Simulation summary

We ran DFT (PBEsol) on a Cl monomer on Ti(0001) (remark: the program warned about an electronic state) and found that its nearest-neighbour distance to Ti at the saddle point for the most facile hop is 2.45 Å, its z_TS − z_top(clean) for the lowest-barrier hop is 1.88 Å and its Hirshfeld spin moment (absolute value) of the diffusing adatom at the top of the lowest hopping barrier is 0.02 μ_B.

When a single Cl adatom on clean TiN(100) is calculated with r²SCAN+rVV10 (remark: the program warned about an electronic state), the nearest-neighbour distance to Ti at the saddle point for the most facile hop is 2.70 Å, the z_TS − z_top(clean) for the lowest-barrier hop is 2.25 Å, the Bader charge at the transition state of the lowest-barrier hop is -0.74 e and the Hirshfeld spin moment (absolute value) of the diffusing adatom at the top of the lowest hopping barrier is 0.00 μ_B.